Calculated properties

Crystal & Space group & Case & Functional & Remark & Formation energy [eV per atom] \\
\hline
ordered AlAs$_{0.8}$Sb$_{0.2}$ & Imm2 & - & HSE06 hybrid DFT & - & -0.6 \\
Zr$_6$ZnBi$_2$ & P-62m & - & SevenNet-0 (machine-learned potential) & - & -0.3 \\
CaPd$_2$Sn$_2$ & I4/mmm & - & GGA-PBEsol & - & -0.7 \\
YHfZr$_6$Cu$_4$ & I4mm & - & r2SCAN meta-GGA & - & -0.1 \\
La4InSbSe2 & P2/m & - & SevenNet-l3i5 (machine-learned potential) & - & -1.4 \\
TbPtAs & F-43m & - & r2SCAN meta-GGA & - & -1.3 \\
K$_2$ZnCl$_2$Br$_2$ & I4/mmm & - & PET-OMat-S (machine-learned potential) & - & -1.6 \\
Mg$_2$Ga$_2$O$_2$Se$_3$ & P-3m1 & - & HSE06+D3(BJ) & - & -1.5 \\
Zr5AlC2 & P-6m2 & - & HSE06 hybrid DFT & doubtful: it includes the strain energy of another functional's geometry & -0.7 \\
Fe$_4$CoNi$_3$ & P4/mmm & - & PET-OMat-S (machine-learned potential) & - & 0.0 \\
Zr$_2$HfS$_2$Se$_4$ & P3m1 & - & r2SCAN+rVV10 & - & -1.7 \\
WOs$_3$P$_6$Sb$_2$ & Cm & - & OFR2 & doubtful: it includes the strain energy of another functional's geometry & 0.0 \\
ZrPt$_2$Se$_4$Te$_2$ & P3m1 & - & rev-vdW-DF2 & - & -0.6 \\
Bi$_2$S$_2$Se & Pnnm & - & PET-OMAD-S+D3(BJ) (machine-learned potential) & - & -0.4 \\
C56H62Si2 & P-1 & - & DFT-LDA & doubtful: it includes the strain energy of another functional's geometry & -0.1 \\
Y$_2$TiMoCSi$_2$ & Cm & Cm-type order, 33% pairs of dissimilar atoms & GGA-PBEsol & - & -0.7 \\